| Crystal | Space group | Method | Energy relative to the fluorite phase [meV atom⁻¹] |
|---|---|---|---|
| O2Zr | P42/nmc, No. 137 | DFT (LDA) | -13.89 |
| rutile HfO2 | P42/mnm, No. 136 | DFT (LDA) | 31.38 |